Simulation summary

Formula	Method	Remark	0 K dissociation energy [eV]
gas-phase dissociation NbCl5(NHMe2)⁻ → NbCl4(NHMe2) + Cl⁻	ωB97M-V//ωB97X-D3(BJ)	not checked against measurements	2.28